Q: What does DFT-HSE06 give for C6H6CdN4O4 [P-1]?
A: The calculated lowest direct bandgap is 3.62 eV and the calculated E_g (with SOC) is 3.57 eV.

Q: What does DFT-r2SCAN give for ScMgCu4Sn2 [P4/mmm]?
A: The average volume per atom is 16.0 Å3/atom.

Task: estimate the DFT-r2SCAN result for RuAsSe [P21/c].
Answer: K/μ 1.47, compressional wave velocity 5.97 km s⁻¹, transverse wave speed c_T 3.57 km s⁻¹, Debye velocity 3.95 km s⁻¹, T_D 451 K and lower limit of lattice thermal conductivity 1.1 W/(m K)

Task: estimate the r²SCAN+U result for Ra3U4O12 [C2/m].
Answer: E_form -3.44 eV per atom